Calculated properties

- orthorhombic hafnia [Pca21, #29], polar orthorhombic phase (b < c < a), resolved shear on (001) in [010], other stresses zero: DFT (r2SCAN) bond distance r_Hf–O (bond with the largest elongation, shear strain 0%) 2.227 Å, bond distance r_Hf–O (bond with the largest elongation, shear strain 1.4%) 2.238 Å, bond distance r_Hf–O (bond with the largest elongation, shear strain 3.5%) 2.258 Å, bond distance r_Hf–O (bond with the largest elongation, shear strain 7%) 2.301 Å, bond distance r_Hf–O (bond with the largest elongation, shear strain 8.8%) 2.331 Å, bond distance r_Hf–O (bond with the largest elongation, shear strain 10.5%) 2.376 Å